an O-vacancy–2F complex near the interface of an amorphous SiO₂ overlayer on monolayer MoS₂ (1.8 Å into the amorphous SiO2 from interface 1) was studied in r2SCAN+rVV10 (remark: one site in one model; includes a wider rearrangement of the stack; not checked against measurements), where its binding energy (positive if bound) relative to 2 separate atoms of interstitial F 6.9 Å into the amorphous SiO2 (Fermi level at the VBM of monolayer MoS2) equals 7.85 eV.